Computed values

Formula	Space group	Case	observed	Method	Remark	Result
ordered RuGe$_{0.5}$Si$_{0.5}$	No. 31	-	-	DFT-PBEsol	-	a 2.975 Å; lattice constant b 5.864 Å; lattice parameter c 6.375 Å; volumetric mass density 9.045 g cm⁻³; mean distance to the closest neighbouring atom 2.455 Å; minimum distance between any two atoms 2.436 Å
ZrHf$_{2}$N$_{2}$	No. 10	-	-	PET-MAD-S 1.6 (machine-learned potential)	-	formation enthalpy -1.57 eV per atom
(10$\bar{1}$0) BiIn$_{2}$Te$_{3}$ surface	No. 164	11.5 Å film	-	DFT-PBEsol	-	mean distance to the closest neighbouring atom 2.992 Å; z$_{max}$ − z$_{min}$ of the slab's atomic positions 10.02 Å; minimum distance between any two atoms 2.899 Å
δ-TiN	-	P dopant on a N site (P$_\text{N}$), 1 in 16	-	rSCAN	doubtful: it includes the strain energy of another functional's geometry	substitutional energy 4.36 eV
Ga$_{2}$In$_{6}$Te$_{7}$S	No. 38	-	-	DFT-PBE	-	formation enthalpy -0.31 eV per atom
SnSe	-	sheet	-	HSE06@PBE	-	ionization potential 4.33 eV
MoReS4	Cm	-	-	DFT (LDA)	-	formation enthalpy -0.84 eV per atom
(11$\bar{2}$0) PtSeTe surface	No. 156	3.9 Å film	-	DFT-PBE	-	E$_{vac}$ − E$_{CBM}$ 4.19 eV
cubic Na$_{3}$SbSe$_{4}$	-	neutral Se vacancy (V$_\text{Se}$), 32-atom cell	-	hybrid DFT (HSE06)	-	calculated max. energy gap near E$_{F}$ 1.777 eV; calculated energy gap between occupied and unoccupied states 1.777 eV
HfSi$_{2}$N$_{4}$	No. 9	-	-	DFT-PBE	-	ε$_{s}$ 15.6
(010) ordered Ga$_{0.6}$Al$_{0.4}$P surface	No. 8	7.7 Å film	-	DFT-PBE	-	E$_{vac}$ − E$_{CBM}$ 4.26 eV
baddeleyite-type TiO2	P21/c	-	TiO2 (phase not stated): formation enthalpy -218 kcal/mol (298 K)	MACE-MPA-0+D3(BJ) (machine-learned potential)	-	formation enthalpy -3.18 eV per atom
Al2NAs	P3m1	-	-	DFT-PBEsol	-	DOS within ~0.4 eV of E$_{F}$ 0.118 states/eV per atom
ordered In$_{0.25}$Ga$_{0.75}$Se	No. 8	2D slab, 1 layer	-	r²SCAN+D3(BJ)	-	cleavage energy 0.25 J/m^2
SnGeBi$_{4}$Se$_{4}$Te$_{4}$	-	neutral Se vacancy (V$_\text{Se}$) (site 1 of 4) in a sheet, 28-atom cell	-	DFT-PBEsol	-	out-of-plane distance between the outermost atoms 10.72 Å; average outward movement of the atoms coordinating the defect site -0.124 Å; maximum host-atom displacement Δr$_{max}$ 0.248 Å
AlB$_{6}$N$_{7}$	No. 146	C dopant on a N site (C$_\text{N}$) (site 2 of 3), 1 in 28	-	vdW-DF-cx	doubtful: it includes the strain energy of another functional's geometry	substitutional energy 5.05 eV